## trigonal Tl3MgCa2 [P-3m1, no. 164]
r²SCAN results
spectral bandwidth of optical hyperbolicity: 0.00 eV
metric chroma (C*): 15
perceptual lightness L*: 87
a* value: 2
color coordinate b*: 15
smallest principal plasma frequency ħω_p: 6.70 eV

## tetragonal PbPd9Mg2 [I4mm, no. 107]
r²SCAN results
spectral bandwidth of optical hyperbolicity: 0.00 eV
metric chroma (C*): 3
perceptual lightness L*: 82
a* value: 2
color coordinate b*: 3
smallest principal plasma frequency ħω_p: 3.06 eV

## cubic Al18W2Hf2Th [Fd-3m, no. 227]
r²SCAN results
spectral bandwidth of optical hyperbolicity: 0.00 eV
metric chroma (C*): 2
perceptual lightness L*: 81
a* value: 2
color coordinate b*: -1
smallest principal plasma frequency ħω_p: 1.86 eV

## PdTe2 [P-3m1]
r²SCAN results
spectral bandwidth of optical hyperbolicity: 0.00 eV
metric chroma (C*): 3
perceptual lightness L*: 91
a* value: -1
color coordinate b*: 3
smallest principal plasma frequency ħω_p: 5.28 eV